- orthorhombic Ge4LaNa2 (Immm, No. 71): r2SCAN ΔEf -0.43 eV atom⁻¹
- orthorhombic ordered Zr0.5Ti0.5Si (Pmn2_1, No. 31): r2SCAN volumetric mass density 5.00 g/cm³, signed distance to the hull of all other phases (positive above) 20 meV per atom, cohesion energy 5.80 eV atom⁻¹, DOS at EF 0.24 per eV per atom
- Rh2Cu (P-3m1): r2SCAN mean surface energy of the equilibrium morphology 2.048 J/m^2, area fraction of the dominant facet family in the Wulff shape 41 %, particle flatness (Wulff model) 1.13, Wulff shape elongation 1, sphericity of the equilibrium crystal shape 0.93, energy of formation for a particle 5 nanometres in size 0.248 eV atom⁻¹
- orthorhombic B4Nb3 (Immm, No. 71), dilute solid solution of scandium: r2SCAN ΔH_sol(Sc) -1.94 eV, E_sol(Sc) at the solubility limit 0.17 eV, Sc impurity relaxation volume Ω_rel 1.2 Å^3
- hexagonal ordered In0.25Al0.75Te (P6_3mc, No. 186): r2SCAN+rVV10 volumetric mass density 4.54 g/cm³, signed distance to the hull of all other phases (positive above) 15 meV per atom, cohesion energy 3.42 eV atom⁻¹
- tetragonal ordered Cd0.125Zn0.875SnAs2(103) surface (I-4, No. 82): r2SCAN (remark: may be polar) γ_surf 0.77 J/m^2
- La5Ni2Al3 (Cmcm), (110) surface, no spin: r2SCAN γ_surf 0.89 J/m^2
- orthorhombic ordered MgSe0.8S0.2(010) surface (Immm, No. 71): r2SCAN γ_surf 0.40 J/m^2
- trigonal BaO9Si4 (P321, No. 150): r2SCAN volume per atom 11.7 Å^3/atom
- Ba3Cu4Sb4 (Immm), (121) surface: r2SCAN γ_surf 0.43 J/m^2
- monoclinic CoNi7O48Ta16 (C2/m, No. 12): r2SCAN+U ΔEf -2.80 eV atom⁻¹
- orthorhombic Co2Mn3O8 (Pmn2_1, No. 31): r2SCAN incompressibility 172 GPa
- monoclinic Cs2GeSe3 (C2/m, No. 12): HSE06+D3 total magnetic moment per atom 0.00 Bohr magnetons per atom
- calcite-type BO3V: r2SCAN+U+rVV10 volumetric mass density 4.08 g/cm³, signed distance to the hull of all other phases (positive above) -44 meV per atom
- triclinic CsSe3Sn (P-1, No. 2): r2SCAN+rVV10 ΔEf -0.82 eV atom⁻¹
- triclinic Cd8Hg7MoS8Se8 (P1, No. 1): r2SCAN+rVV10 ΔEf -0.43 eV atom⁻¹